Computed values

Al4NiIr2Co (I4mm) | SevenNet-l3i5 (machine-learned potential) (remark: doubtful: it relaxed to a cell whose proportions differ from the given one's by over 8%) | G_VRH: 55.99 GPa | Hill Young's modulus EH: 154.1 GPa | stiffness matrix element C11: 299.9 GPa | stiffness matrix element C12: 139.4 GPa | stiffness matrix element C13: 185.5 GPa | stiffness matrix element C33: 253.4 GPa
YbBaPCl (R3m) | MACE-MPA-0+D3(BJ) (machine-learned potential) | G_VRH: 22.02 GPa | Hill Young's modulus EH: 54.30 GPa | stiffness matrix element C11: 60.14 GPa | stiffness matrix element C12: 19.49 GPa | stiffness matrix element C13: 24.27 GPa | stiffness matrix element C33: 48.75 GPa
WTaO4 (Cmmm) | PET-OMAD-S (machine-learned potential) | G_VRH: 120.9 GPa | Hill Young's modulus EH: 316.6 GPa | ν_VRH: 0.309 | isotropic aggregate VP: 6.462 km/s | polycrystalline shear wave velocity: 3.396 km/s | elastic-constant Debye temperature TD: 503.5 K
GeSi3 (P-4m2) | PET-MAD-S 1.6 (machine-learned potential) | G_VRH: 52.26 GPa | Hill Young's modulus EH: 129.6 GPa | stiffness matrix element C11: 160.4 GPa | stiffness matrix element C12: 31.77 GPa | stiffness matrix element C13: 57.67 GPa | stiffness matrix element C33: 132.6 GPa
B1 lead sulphide | MS2 | G_VRH: 33.06 GPa | Hill Young's modulus EH: 84.14 GPa | stiffness matrix element C11: 150.7 GPa | stiffness matrix element C12: 17.18 GPa | stiffness matrix element C44: 19.79 GPa [expt.: shear modulus = 32.6 GPa (galena, isotropic mean value for mineral), Young's modulus = 68.95 GPa (polycrystal, resonant ultrasound spectroscopy), C11 = 127 GPa (galena, single crystal, 298 K), C12 = 29.8 GPa (cubic), C44 = 25 GPa (galena, single crystal, 298 K)]
TiMoN2 (P63/mmc) | PET-OMAD-S (machine-learned potential) | G_VRH: 196.4 GPa | Hill Young's modulus EH: 485.2 GPa | stiffness matrix element C11: 534.0 GPa | stiffness matrix element C12: 158.5 GPa | stiffness matrix element C13: 182.0 GPa | stiffness matrix element C33: 648.8 GPa
Sn2Cd2SSe3 (R3m) | DFT (LDA) | G_VRH: 27.08 GPa | Hill Young's modulus EH: 71.98 GPa | stiffness matrix element C11: 109.0 GPa | stiffness matrix element C12: 51.21 GPa | stiffness matrix element C13: 55.31 GPa | stiffness matrix element C33: 90.51 GPa
PtMnSr (Imma) | SevenNet-0 (machine-learned potential) (remark: not the ground state) | G_VRH: 22.83 GPa | Hill Young's modulus EH: 61.80 GPa